compound; space group; case; theory; remark; result
CdScAsSe; R3m; on the lattice of CdYAsSe; DFT (PBEsol); -; "lowest optical phonon at the zone centre (negative if imaginary) 44.96 cm⁻¹; mean electronic relative permittivity 8.130; long-wavelength refractive index (mean over directions) 2.851; birefringence (extraordinary less ordinary index) 0.183"
Fe1 Ir2 Rh1; I-4m2; pressure: 4 GPa; PET-OMat-S (machine-learned potential); without LO-TO splitting; highest zone-center phonon frequency 227 cm⁻¹
NaSrP; R-3m; -; DFT (PBEsol); -; bulk modulus 34 GPa
Cu2 S3 Si1 Te1 Zn1; Cm; -; PET-OMat-S (machine-learned potential); -; "shear modulus (Hill average) 30.85 GPa; Young's modulus (Hill average) 80.34 GPa; Poisson's ratio (Hill average) 0.302; longitudinal speed of sound in a polycrystal 4.890 km/s; transverse speed of sound in a polycrystal 2.604 km/s; elastic Debye temperature 317.7 K"